Computed values

According to transition-state theory with Eckart tunneling on r²SCAN-D4//ωB97X-D3(BJ), the ligand redistribution WCl5(g) + Si2H6(g) → WHCl4(g) + SiH3SiH2Cl(g) (remark: not checked against measurements; strong spin-orbit coupling is left out) has a log10 of the high-pressure-limit rate constant (cm³ molecule⁻¹ s⁻¹) at 100 °C of -23.0, a log10 of the high-pressure-limit rate constant (cm³ molecule⁻¹ s⁻¹) at 200 °C of -21.2, a log10 of the high-pressure-limit rate constant (cm³ molecule⁻¹ s⁻¹) at 300 °C of -20.0 and a log10 of the high-pressure-limit rate constant (cm³ molecule⁻¹ s⁻¹) at 400 °C of -19.1. At the transition-state theory with Eckart tunneling on CCSD(T)//ωB97X-D3(BJ) level, the gas-phase reaction Al(CH3)3 + HCl → Al(CH3)2Cl + CH4 (remark: the same calculation in ωB97M-V missed its lab check on rates; overstated, as the saddle lies below the reactants) shows a log10 of the high-pressure-limit rate constant (cm³ molecule⁻¹ s⁻¹) at 100 °C of -13.8, a log10 of the high-pressure-limit rate constant (cm³ molecule⁻¹ s⁻¹) at 200 °C of -13.6, a log10 of the high-pressure-limit rate constant (cm³ molecule⁻¹ s⁻¹) at 300 °C of -13.4 and a log10 of the high-pressure-limit rate constant (cm³ molecule⁻¹ s⁻¹) at 400 °C of -13.2. At the transition-state theory with Eckart tunneling on r²SCAN-D4//ωB97X-D3(BJ) level, gas-phase HCl activation by Rh(CH2CHCH2)(CO)2 through oxidative addition to yield RhH(CH2CHCH2)Cl(CO)2 (remark: the same calculation in ωB97M-V missed its lab check on rates; may be far slower at low pressure) shows a log10 of the high-pressure-limit rate constant (cm³ molecule⁻¹ s⁻¹) at 100 °C of -18.4, a log10 of the high-pressure-limit rate constant (cm³ molecule⁻¹ s⁻¹) at 200 °C of -17.3, a log10 of the high-pressure-limit rate constant (cm³ molecule⁻¹ s⁻¹) at 300 °C of -16.5 and a log10 of the high-pressure-limit rate constant (cm³ molecule⁻¹ s⁻¹) at 400 °C of -16.0. According to transition-state theory with Eckart tunneling on PBE0-D3(BJ)//ωB97X-D3(BJ), the gas-phase reaction Ru(EtCp)(dmpd) + C6H5OH → Ru(OC6H5)(dmpd) + EtCpH (second reactant: a molecular model of a phenolic hydroxyl; surface modeled: an oxidised carbon mask, or a resist; EtCpH: 1-ethylcyclopentadiene, dmpd: 2,4-dimethylpentadienyl) (remark: not checked against measurements) has a log10 of the high-pressure-limit rate constant (cm³ molecule⁻¹ s⁻¹) at 100 °C of -36.6, a log10 of the high-pressure-limit rate constant (cm³ molecule⁻¹ s⁻¹) at 200 °C of -32.3, a log10 of the high-pressure-limit rate constant (cm³ molecule⁻¹ s⁻¹) at 300 °C of -29.5 and a log10 of the high-pressure-limit rate constant (cm³ molecule⁻¹ s⁻¹) at 400 °C of -27.6. According to transition-state theory with Eckart tunneling on ωB97M-V//ωB97X-D3(BJ), the gas-phase reaction MoF5 + HI → MoF4I + HF (remark: this method missed its lab check on rates) has a log10 of the high-pressure-limit rate constant (cm³ molecule⁻¹ s⁻¹) at 100 °C of -16.3, a log10 of the high-pressure-limit rate constant (cm³ molecule⁻¹ s⁻¹) at 200 °C of -15.7, a log10 of the high-pressure-limit rate constant (cm³ molecule⁻¹ s⁻¹) at 300 °C of -15.3 and a log10 of the high-pressure-limit rate constant (cm³ molecule⁻¹ s⁻¹) at 400 °C of -15.0. At the transition-state theory with Eckart tunneling on PBE0-D3(BJ)//ωB97X-D3(BJ) level, the gas-phase reaction SiCl3(CH2CH2CH3) + Si(O)(OSiH3)3 → SiCl3(CHCH2CH3) + Si(OH)(OSiH3)3 (second reactant: a molecular model of a non-bridging oxygen, which is an Si-O radical; surface modeled: silica) (remark: not checked against measurements; overstated, as the saddle lies below the reactants) shows a log10 of the high-pressure-limit rate constant (cm³ molecule⁻¹ s⁻¹) at 100 °C of -13.1, a log10 of the high-pressure-limit rate constant (cm³ molecule⁻¹ s⁻¹) at 200 °C of -14.0, a log10 of the high-pressure-limit rate constant (cm³ molecule⁻¹ s⁻¹) at 300 °C of -14.6 and a log10 of the high-pressure-limit rate constant (cm³ molecule⁻¹ s⁻¹) at 400 °C of -14.9. At the transition-state theory with Eckart tunneling on ωB97M-V//ωB97X-D3(BJ) level, the gas-phase reaction HfCp2Cl2 + B(OH)(OSiH3)2 → Hf(OB(OSiH3)2)CpCl2 + CpH (second reactant: a molecular model of boron's hydroxyl; surface modeled: silica) (remark: not checked against measurements; part of the path wasn't followed, so the barrier may be higher) shows a log10 of the high-pressure-limit rate constant (cm³ molecule⁻¹ s⁻¹) at 100 °C of -26.1, a log10 of the high-pressure-limit rate constant (cm³ molecule⁻¹ s⁻¹) at 200 °C of -24.1, a log10 of the high-pressure-limit rate constant (cm³ molecule⁻¹ s⁻¹) at 300 °C of -22.8 and a log10 of the high-pressure-limit rate constant (cm³ molecule⁻¹ s⁻¹) at 400 °C of -21.8. According to transition-state theory with Eckart tunneling on ωB97M-V//ωB97X-D3(BJ), the gas-phase reaction Al(CH3CH(CH3)O)(CH3)2 + Si(OOH)(OSiH3)3 → Al(OOSi(OSiH3)3)(CH3CH(CH3)O)(CH3) + CH4 (second reactant: a molecular model of a hydroperoxide; surface modeled: silica) (remark: not checked against measurements; another of the model's groups binds in the highest saddle, which may lie too low; overstated, as the saddle lies below the reactants) has a log10 of the high-pressure-limit rate constant (cm³ molecule⁻¹ s⁻¹) at 100 °C of -16.3, a log10 of the high-pressure-limit rate constant (cm³ molecule⁻¹ s⁻¹) at 200 °C of -16.9, a log10 of the high-pressure-limit rate constant (cm³ molecule⁻¹ s⁻¹) at 300 °C of -17.2 and a log10 of the high-pressure-limit rate constant (cm³ molecule⁻¹ s⁻¹) at 400 °C of -17.4. At the transition-state theory with Eckart tunneling on PBE0-D3(BJ)//ωB97X-D3(BJ) level, the gas-phase silylation Co(tmeda)Cl2 + SiH4 → Co(tmeda)(SiH3)Cl + HCl (tmeda: tetramethylethylenediamine) (remark: not checked against measurements) shows a log10 of the high-pressure-limit rate constant (cm³ molecule⁻¹ s⁻¹) at 100 °C of -32.8, a log10 of the high-pressure-limit rate constant (cm³ molecule⁻¹ s⁻¹) at 200 °C of -28.6, a log10 of the high-pressure-limit rate constant (cm³ molecule⁻¹ s⁻¹) at 300 °C of -25.8 and a log10 of the high-pressure-limit rate constant (cm³ molecule⁻¹ s⁻¹) at 400 °C of -23.9. According to transition-state theory with Eckart tunneling on ωB97M-V//ωB97X-D3(BJ), the gas-phase protolysis Rh(CH2CHCH2)3 + HCl → Rh(CH2CHCH2)2Cl + CH3CHCH2 (remark: this method missed its lab check on rates) has a log10 of the high-pressure-limit rate constant (cm³ molecule⁻¹ s⁻¹) at 100 °C of -19.7, a log10 of the high-pressure-limit rate constant (cm³ molecule⁻¹ s⁻¹) at 200 °C of -18.4, a log10 of the high-pressure-limit rate constant (cm³ molecule⁻¹ s⁻¹) at 300 °C of -17.6 and a log10 of the high-pressure-limit rate constant (cm³ molecule⁻¹ s⁻¹) at 400 °C of -17.0. At the transition-state theory with Eckart tunneling on PW6B95-D3(BJ)//ωB97X-D3(BJ) level, the gas-phase protolysis SiCl4 + H2O → SiCl3OH + HCl (remark: the same calculation in ωB97M-V missed its lab check on rates) shows a log10 of the high-pressure-limit rate constant (cm³ molecule⁻¹ s⁻¹) at 100 °C of -25.4, a log10 of the high-pressure-limit rate constant (cm³ molecule⁻¹ s⁻¹) at 200 °C of -22.7, a log10 of the high-pressure-limit rate constant (cm³ molecule⁻¹ s⁻¹) at 300 °C of -20.9 and a log10 of the high-pressure-limit rate constant (cm³ molecule⁻¹ s⁻¹) at 400 °C of -19.6. At the transition-state theory with Eckart tunneling on PBE0-D3(BJ)//ωB97X-D3(BJ) level, the gas-phase reaction SiH4 + HI → SiH3I + H2 (remark: the same calculation in ωB97M-V missed its lab check on rates) shows a log10 of the high-pressure-limit rate constant (cm³ molecule⁻¹ s⁻¹) at 100 °C of -31.4, a log10 of the high-pressure-limit rate constant (cm³ molecule⁻¹ s⁻¹) at 200 °C of -27.2, a log10 of the high-pressure-limit rate constant (cm³ molecule⁻¹ s⁻¹) at 300 °C of -24.4 and a log10 of the high-pressure-limit rate constant (cm³ molecule⁻¹ s⁻¹) at 400 °C of -22.5. At the transition-state theory with Eckart tunneling on PBE0-D3(BJ)//ωB97X-D3(BJ) level, the gas-phase reaction MoO2Br2 + Si(OSiH3)3 → MoO2Br + SiBr(OSiH3)3 (second reactant: a molecular model of an E′ centre, which is a threefold Si with an unpaired electron; surface modeled: silica) (remark: not checked against measurements; the pair has a much lower bound form, so the molecule may stay on the site instead; part of the path wasn't followed, so the barrier may be higher; overstated, as the saddle lies below the reactants; another path may be far faster) shows a log10 of the high-pressure-limit rate constant (cm³ molecule⁻¹ s⁻¹) at 100 °C of -13.6, a log10 of the high-pressure-limit rate constant (cm³ molecule⁻¹ s⁻¹) at 200 °C of -14.2, a log10 of the high-pressure-limit rate constant (cm³ molecule⁻¹ s⁻¹) at 300 °C of -14.6 and a log10 of the high-pressure-limit rate constant (cm³ molecule⁻¹ s⁻¹) at 400 °C of -14.8. According to transition-state theory with Eckart tunneling on PW6B95-D3(BJ)//ωB97X-D3(BJ), WF6 + SiH4 → W(SiH3)F5 + HF (silylation, gas phase) (remark: not checked against measurements) has a log10 of the high-pressure-limit rate constant (cm³ molecule⁻¹ s⁻¹) at 100 °C of -42.2, a log10 of the high-pressure-limit rate constant (cm³ molecule⁻¹ s⁻¹) at 200 °C of -35.9, a log10 of the high-pressure-limit rate constant (cm³ molecule⁻¹ s⁻¹) at 300 °C of -31.7 and a log10 of the high-pressure-limit rate constant (cm³ molecule⁻¹ s⁻¹) at 400 °C of -28.8. According to transition-state theory with Eckart tunneling on ωB97M-V//ωB97X-D3(BJ), gas-phase Si2H6 activation by Ir(CH2CHCH2)(CO)3 through oxidative addition to yield Ir(CH2CHCH2)(SiH3)2(CO)3 (remark: this method missed its lab check on rates; part of the path wasn't followed, so the barrier may be higher; may be far slower at low pressure) has a log10 of the high-pressure-limit rate constant (cm³ molecule⁻¹ s⁻¹) at 100 °C of -24.4, a log10 of the high-pressure-limit rate constant (cm³ molecule⁻¹ s⁻¹) at 200 °C of -22.3, a log10 of the high-pressure-limit rate constant (cm³ molecule⁻¹ s⁻¹) at 300 °C of -20.9 and a log10 of the high-pressure-limit rate constant (cm³ molecule⁻¹ s⁻¹) at 400 °C of -19.9. At the transition-state theory with Eckart tunneling on PW6B95-D3(BJ)//ωB97X-D3(BJ) level, the gas-phase reaction HfCpCl3 + Si(OCH3)(OSiH3)3 → Hf(OSi(OSiH3)3)Cl3 + cyclo[CH(CH3)CHCHCHCH] (second reactant: a molecular model of a methoxy group; surface modeled: silica) (remark: not checked against measurements; another of the model's groups binds in the highest saddle, which may lie too low) shows a log10 of the high-pressure-limit rate constant (cm³ molecule⁻¹ s⁻¹) at 100 °C of -49.9, a log10 of the high-pressure-limit rate constant (cm³ molecule⁻¹ s⁻¹) at 200 °C of -43.1, a log10 of the high-pressure-limit rate constant (cm³ molecule⁻¹ s⁻¹) at 300 °C of -38.7 and a log10 of the high-pressure-limit rate constant (cm³ molecule⁻¹ s⁻¹) at 400 °C of -35.5. According to transition-state theory with Eckart tunneling on PW6B95-D3(BJ)//ωB97X-D3(BJ), vapor-phase CH3OH addition to RuOF4 producing Ru(CH3O)(OH)F4 (remark: not checked against measurements; spin-contaminated; needs a change of spin, so may be far slower; may be far slower at low pressure) has a log10 of the high-pressure-limit rate constant (cm³ molecule⁻¹ s⁻¹) for the triplet pathway at 100 °C of -25.6, a log10 of the high-pressure-limit rate constant (cm³ molecule⁻¹ s⁻¹) for the triplet pathway at 200 °C of -23.0, a log10 of the high-pressure-limit rate constant (cm³ molecule⁻¹ s⁻¹) for the triplet pathway at 300 °C of -21.3 and a log10 of the high-pressure-limit rate constant (cm³ molecule⁻¹ s⁻¹) for the triplet pathway at 400 °C of -20.0. At the transition-state theory with Eckart tunneling on PBE0-D3(BJ)//ωB97X-D3(BJ) level, the gas-phase reaction Ru(EtCp)2 + Si(OH)(NH2)3 → Ru(OSi(NH2)3)(EtCp) + EtCpH (second reactant: a molecular model of a silanol on nitride; surface modeled: silicon nitride; EtCpH: 1-ethylcyclopentadiene) (remark: not checked against measurements; another of the model's groups binds in the highest saddle, which may lie too low; part of the path wasn't followed, so the barrier may be higher) shows a log10 of the high-pressure-limit rate constant (cm³ molecule⁻¹ s⁻¹) at 100 °C of -38.7, a log10 of the high-pressure-limit rate constant (cm³ molecule⁻¹ s⁻¹) at 200 °C of -34.0, a log10 of the high-pressure-limit rate constant (cm³ molecule⁻¹ s⁻¹) at 300 °C of -30.9 and a log10 of the high-pressure-limit rate constant (cm³ molecule⁻¹ s⁻¹) at 400 °C of -28.7. At the transition-state theory with Eckart tunneling on ωB97M-V//ωB97X-D3(BJ) level, the gas-phase reaction MoOF4 + cyclo[NHSiH2NHSiH2] → Mo(cyclo[NSiH2NHSiH2])(OH)F4 (second reactant: a molecular model of a silazane ring of two Si; surface modeled: silicon nitride) (remark: not checked against measurements; a structure keeps a stray imaginary mode) shows a log10 of the high-pressure-limit rate constant (cm³ molecule⁻¹ s⁻¹) at 100 °C of -34.1, a log10 of the high-pressure-limit rate constant (cm³ molecule⁻¹ s⁻¹) at 200 °C of -30.1, a log10 of the high-pressure-limit rate constant (cm³ molecule⁻¹ s⁻¹) at 300 °C of -27.5 and a log10 of the high-pressure-limit rate constant (cm³ molecule⁻¹ s⁻¹) at 400 °C of -25.6. At the transition-state theory with Eckart tunneling on PBE0-D3(BJ)//ωB97X-D3(BJ) level, the gas-phase reaction HCl + SiF(OSiH3)3 → HF + SiCl(OSiH3)3 (second reactant: a molecular model of a fluoride; surface modeled: silica) (remark: not checked against measurements) shows a log10 of the high-pressure-limit rate constant (cm³ molecule⁻¹ s⁻¹) at 100 °C of -35.7, a log10 of the high-pressure-limit rate constant (cm³ molecule⁻¹ s⁻¹) at 200 °C of -31.0, a log10 of the high-pressure-limit rate constant (cm³ molecule⁻¹ s⁻¹) at 300 °C of -27.9 and a log10 of the high-pressure-limit rate constant (cm³ molecule⁻¹ s⁻¹) at 400 °C of -25.7. According to transition-state theory with Eckart tunneling on PBE0-D3(BJ)//ωB97X-D3(BJ), the gas-phase reaction HfI4 + SiH3NHSiH3 → Hf(N(SiH3)2)I3 + HI (second reactant: a molecular model of an imide bridge; surface modeled: silicon nitride) (remark: not checked against measurements; another of the model's groups binds in the highest saddle, which may lie too low) has a log10 of the high-pressure-limit rate constant (cm³ molecule⁻¹ s⁻¹) at 100 °C of -23.1, a log10 of the high-pressure-limit rate constant (cm³ molecule⁻¹ s⁻¹) at 200 °C of -21.4, a log10 of the high-pressure-limit rate constant (cm³ molecule⁻¹ s⁻¹) at 300 °C of -20.3 and a log10 of the high-pressure-limit rate constant (cm³ molecule⁻¹ s⁻¹) at 400 °C of -19.5. At the transition-state theory with Eckart tunneling on PBE0-D3(BJ)//ωB97X-D3(BJ) level, the gas-phase reaction SiCl3(CH2CH2CH3) + Si(OH)2(OSiH3)2 → Si(OH)(OSiH3)2(OSiCl2(CH2CH2CH3)) + HCl (second reactant: a molecular model of a geminal silanol; surface modeled: silica) (remark: not checked against measurements; part of the path wasn't followed, so the barrier may be higher) shows a log10 of the high-pressure-limit rate constant (cm³ molecule⁻¹ s⁻¹) at 100 °C of -24.8, a log10 of the high-pressure-limit rate constant (cm³ molecule⁻¹ s⁻¹) at 200 °C of -23.3, a log10 of the high-pressure-limit rate constant (cm³ molecule⁻¹ s⁻¹) at 300 °C of -22.3 and a log10 of the high-pressure-limit rate constant (cm³ molecule⁻¹ s⁻¹) at 400 °C of -21.5. According to transition-state theory with Eckart tunneling on PW6B95-D3(BJ)//ωB97X-D3(BJ), the gas-phase reaction H2O + Si(NH2)(OSiH3)3 → NH3 + Si(OH)(OSiH3)3 (second reactant: a molecular model of an amino group on oxide; surface modeled: silicon oxynitride) (remark: not checked against measurements) has a log10 of the high-pressure-limit rate constant (cm³ molecule⁻¹ s⁻¹) at 100 °C of -27.5, a log10 of the high-pressure-limit rate constant (cm³ molecule⁻¹ s⁻¹) at 200 °C of -24.9, a log10 of the high-pressure-limit rate constant (cm³ molecule⁻¹ s⁻¹) at 300 °C of -23.1 and a log10 of the high-pressure-limit rate constant (cm³ molecule⁻¹ s⁻¹) at 400 °C of -21.9. At the transition-state theory with Eckart tunneling on PW6B95-D3(BJ)//ωB97X-D3(BJ) level, the ligand redistribution SiBr4(g) + Al(CH3)2Cl(g) → SiBr3Cl(g) + Al(CH3)2Br(g) (remark: not checked against measurements) shows a log10 of the high-pressure-limit rate constant (cm³ molecule⁻¹ s⁻¹) at 100 °C of -22.9, a log10 of the high-pressure-limit rate constant (cm³ molecule⁻¹ s⁻¹) at 200 °C of -21.3, a log10 of the high-pressure-limit rate constant (cm³ molecule⁻¹ s⁻¹) at 300 °C of -20.2 and a log10 of the high-pressure-limit rate constant (cm³ molecule⁻¹ s⁻¹) at 400 °C of -19.3. According to transition-state theory with Eckart tunneling on r²SCAN-D4//ωB97X-D3(BJ), the homogeneous gas reaction Al(CH3)3 + H → Al(CH2)(CH3)2 + H2 (abstraction by H) has a log10 of the high-pressure-limit rate constant (cm³ molecule⁻¹ s⁻¹) at 100 °C of -10.3, a log10 of the high-pressure-limit rate constant (cm³ molecule⁻¹ s⁻¹) at 200 °C of -10.2, a log10 of the high-pressure-limit rate constant (cm³ molecule⁻¹ s⁻¹) at 300 °C of -10.1 and a log10 of the high-pressure-limit rate constant (cm³ molecule⁻¹ s⁻¹) at 400 °C of -10.1. At the transition-state theory with Eckart tunneling on CCSD(T)//ωB97X-D3(BJ) level, SiH2Cl2 + SiHCl3 → SiHCl2SiCl3 + H2 (silylation, gas phase) (remark: not checked against measurements) shows a log10 of the high-pressure-limit rate constant (cm³ molecule⁻¹ s⁻¹) at 100 °C of -54.4, a log10 of the high-pressure-limit rate constant (cm³ molecule⁻¹ s⁻¹) at 200 °C of -46.0, a log10 of the high-pressure-limit rate constant (cm³ molecule⁻¹ s⁻¹) at 300 °C of -40.5 and a log10 of the high-pressure-limit rate constant (cm³ molecule⁻¹ s⁻¹) at 400 °C of -36.5. According to transition-state theory with Eckart tunneling on CCSD(T)//ωB97X-D3(BJ), the gas-phase reaction HfCl4 + N2H4 → Hf(NH2NH)Cl3 + HCl (remark: the same calculation in ωB97M-V missed its lab check on rates; its basis overbinds saddles with such heavy atoms, so the barrier is probably too low) has a log10 of the high-pressure-limit rate constant (cm³ molecule⁻¹ s⁻¹) at 100 °C of -15.6, a log10 of the high-pressure-limit rate constant (cm³ molecule⁻¹ s⁻¹) at 200 °C of -15.2, a log10 of the high-pressure-limit rate constant (cm³ molecule⁻¹ s⁻¹) at 300 °C of -14.9 and a log10 of the high-pressure-limit rate constant (cm³ molecule⁻¹ s⁻¹) at 400 °C of -14.7. At the transition-state theory with Eckart tunneling on r²SCAN-D4//ωB97X-D3(BJ) level, the gas-phase reaction C6H5NH2 + cyclo[OSiH2OSiH2] → C6H5NHSiH2OSiH2OH (second reactant: a molecular model of a siloxane ring of two Si; surface modeled: silica) (remark: not checked against measurements) shows a log10 of the high-pressure-limit rate constant (cm³ molecule⁻¹ s⁻¹) at 100 °C of -20.8, a log10 of the high-pressure-limit rate constant (cm³ molecule⁻¹ s⁻¹) at 200 °C of -19.6, a log10 of the high-pressure-limit rate constant (cm³ molecule⁻¹ s⁻¹) at 300 °C of -18.9 and a log10 of the high-pressure-limit rate constant (cm³ molecule⁻¹ s⁻¹) at 400 °C of -18.3. At the transition-state theory with Eckart tunneling on r²SCAN-D4//ωB97X-D3(BJ) level, the gas-phase reaction Si(CH3)3(NHSi(CH3)3) + SiH(OSiH3)3 → SiH(CH3)3 + Si(CH3)3(NHSi(OSiH3)3) (second reactant: a molecular model of a hydride; surface modeled: silica) (remark: not checked against measurements) shows a log10 of the high-pressure-limit rate constant (cm³ molecule⁻¹ s⁻¹) at 100 °C of -35.9, a log10 of the high-pressure-limit rate constant (cm³ molecule⁻¹ s⁻¹) at 200 °C of -32.1, a log10 of the high-pressure-limit rate constant (cm³ molecule⁻¹ s⁻¹) at 300 °C of -29.6 and a log10 of the high-pressure-limit rate constant (cm³ molecule⁻¹ s⁻¹) at 400 °C of -27.8. At the transition-state theory with Eckart tunneling on PW6B95-D3(BJ)//ωB97X-D3(BJ) level, the gas-phase reaction Hf(CH3)2Cp2 + SiH(OSiH3)3 → Hf(Si(OSiH3)3)(CH3)Cp2 + CH4 (second reactant: a molecular model of a hydride; surface modeled: silica) (remark: not checked against measurements) shows a log10 of the high-pressure-limit rate constant (cm³ molecule⁻¹ s⁻¹) at 100 °C of -31.0, a log10 of the high-pressure-limit rate constant (cm³ molecule⁻¹ s⁻¹) at 200 °C of -28.2, a log10 of the high-pressure-limit rate constant (cm³ molecule⁻¹ s⁻¹) at 300 °C of -26.3 and a log10 of the high-pressure-limit rate constant (cm³ molecule⁻¹ s⁻¹) at 400 °C of -24.9. According to transition-state theory with Eckart tunneling on PW6B95-D3(BJ)//ωB97X-D3(BJ), the ligand redistribution GaF3(g) + BH3(g) → GaHF2(g) + BH2F(g) (remark: not checked against measurements; in ωB97M-V at 300 °C it's limited by collisions, so only an upper bound; overstated, as the saddle lies below the reactants) has a log10 of the high-pressure-limit rate constant (cm³ molecule⁻¹ s⁻¹) at 100 °C of -9.2, a log10 of the high-pressure-limit rate constant (cm³ molecule⁻¹ s⁻¹) at 200 °C of -9.2, a log10 of the high-pressure-limit rate constant (cm³ molecule⁻¹ s⁻¹) at 300 °C of -9.1 and a log10 of the high-pressure-limit rate constant (cm³ molecule⁻¹ s⁻¹) at 400 °C of -9.1. According to transition-state theory with Eckart tunneling on PW6B95-D3(BJ)//ωB97X-D3(BJ), the gas-phase protolysis SiH2Cl2 + CH3OH → SiH2ClOCH3 + HCl (remark: the same calculation in ωB97M-V missed its lab check on rates; part of the path wasn't followed, so the barrier may be higher) has a log10 of the high-pressure-limit rate constant (cm³ molecule⁻¹ s⁻¹) at 100 °C of -20.0, a log10 of the high-pressure-limit rate constant (cm³ molecule⁻¹ s⁻¹) at 200 °C of -18.8, a log10 of the high-pressure-limit rate constant (cm³ molecule⁻¹ s⁻¹) at 300 °C of -17.9 and a log10 of the high-pressure-limit rate constant (cm³ molecule⁻¹ s⁻¹) at 400 °C of -17.3.